First-principles data

Within PBE+D3(BJ), orthorhombic ordered Ge₀.₅Si₀.₅O₂ (010) (space group Pmn2₁) (8.7 Å thin film) is found to have an electron affinity of 5.13 eV. Within HSE06@PBE, a (110)-cut slab of Cs₂PtBr₆ (with a thickness of about 8 Å, orientation given in the ordered crystal's own axes) is found to have an electron affinity of 4.48 eV. trigonal Pb₂SnSe₃ (112̄0) (space group P3̄m1) (4.3 Å thin film) was studied in DFT-r2SCAN, where its electron affinity equals 3.24 eV. A (112̄0)-cut slab of NaCrSe₂ (around 8 Å in thickness, indices relative to the ordered structure's axes, outermost Na exchanged for Ag) was studied in DFT-HSE06, where its electron affinity equals 4.81 eV. Within DFT-PBE, monoclinic ordered In₀.₂₅Al₀.₇₅As (010) (space group Cm) (4.1 Å thin film) is found to have an electron affinity of 3.57 eV. trigonal In₃NP₂ (112̄0) (space group P3m1) (3.9 Å thin film) was studied in DFT-r2SCAN, where its electron affinity equals 3.73 eV. Within PBE+D3(BJ), an isolated sheet of rhombohedral Sb₂SeTe₂ (space group R3m) (1L) (remark: doubtful) is found to have an electron affinity of 4.03 eV. Within DFT-PBE, orthorhombic ordered Mg₀.₂Cd₀.₈Te (100) (space group Imm2) (4.7 Å thin film) is found to have an electron affinity of 3.43 eV. Within DFT-PBE, a (0001)-cut slab of Si₃N₄ (t ≈ 7 Å, outermost N atoms replaced with P) is found to have an electron affinity of 4.32 eV. A sheet of HfSSe (space group C2/m) (2 layers) was studied in r2SCAN+rVV10, where its electron affinity equals 5.05 eV. Within DFT-PBEsol, cubic CsRbPtCl₆ (110) (space group F4̄3m) (14.7 Å thin film) is found to have an electron affinity of 4.99 eV. hexagonal Rb₃Sb (0001) (16.7 Å thin film) was studied in revPBE+D3(BJ), where its electron affinity equals 1.63 eV. In experiments on Rb3Sb (cubic), the electron affinity is 1.2 eV (p-type). Within PBE+D3, the (11-20) surface of GaAlAs2 (space group P3m1) (6.0 Å film) is found to have an electron affinity of 4.42 eV. orthorhombic Cd₄ZnS₃Se₂ (100) (space group Imm2) (8.2 Å thin film) was studied in DFT-PBEsol, where its electron affinity equals 4.26 eV. Within HSE06@PBE, monoclinic SiO₂ (010) (space group Cc) (4.4 Å thin film) is found to have an electron affinity of 2.34 eV. Experiment gives SiO2 (phase not stated) an electron affinity of 0.9 eV. Within DFT-HSE06, an isolated sheet of monoclinic ZrSnS₂Se₂ (space group Pm) (1L) (remark: doubtful) is found to have an electron affinity of 6.16 eV. Within optB88-vdW, hexagonal TiSiC₂ (112̄0) (space group P6₃mc) (4.8 Å thin film) is found to have an electron affinity of 4.32 eV. The (010) surface of MgZn2O3 (space group Imm2) (14.7 Å film) was studied in DFT-r2SCAN, where its electron affinity equals 4.15 eV. trigonal ordered Ga₀.₇₅Al₀.₂₅Sb (112̄0) (space group P3m1) (10.8 Å thin film) was studied in DFT-PBEsol, where its electron affinity equals 3.94 eV. Within SCAN, rhombohedral CdHgSSe (112̄0) (space group R3m) (8.5 Å thin film) is found to have an electron affinity of 4.55 eV. orthorhombic AgTaS₃ (110) (space group Cmcm) (13.2 Å thin film) was studied in DFT-r2SCAN, where its electron affinity equals 5.57 eV. triclinic BaFe₂P₂O₈ (100) (space group P1̄) (8.1 Å thin film) was studied in DFT-PBE, where its electron affinity equals 4.20 eV. Within vdW-DF-cx, an isolated sheet of trigonal Sc₂Ge₂S₅ (space group P3̄m1) (1L) is found to have an electron affinity of 4.92 eV. tetragonal InAl₂P₃ (100) (space group I4̄m2) (5.9 Å thin film) was studied in HSE06@PBE, where its electron affinity equals 4.80 eV. Within PBE0@PBE, a sheet of InGaSe2 (space group P3m1) (2 layers) (remark: doubtful) is found to have an electron affinity of 3.81 eV. Within DFT-PBE, trigonal GaAl₂P₃ (112̄0) (space group P3m1) (3.9 Å thin film) is found to have an electron affinity of 3.76 eV. Within DFT (LDA), an isolated sheet of 1T-SnSe₂ (space group P3̄m1) (1L) is found to have an electron affinity of 5.38 eV. Measurements on SnSe2 (P-3m1) find an electron affinity of 5.18 eV (n-type). Within PBEsol+D3(BJ), the (11-20) surface of InGaP2 (space group P3m1) (6.0 Å film) is found to have an electron affinity of 4.44 eV. A (101̄1)-cut slab of LiNbO₃ (t ≈ 9 Å, outermost O atoms replaced with Se) was studied in DFT (LDA), where its electron affinity equals 4.82 eV. The (010) surface of CuTe2Br (space group P21/c) (12.0 Å film) was studied in BLYP+D3(BJ), where its electron affinity equals 4.97 eV. Within PBE+D3(BJ), an isolated sheet of rhombohedral InSbSTe₂ (space group R3m) (2-layer) (remark: doubtful) is found to have an electron affinity of 5.38 eV. zinc-blende CuI (110) (8.4 Å thin film) was studied in PBE+D3(BJ), where its electron affinity equals 2.95 eV. Experimentally, CuI (F-43m) has an electron affinity of 2.1 eV.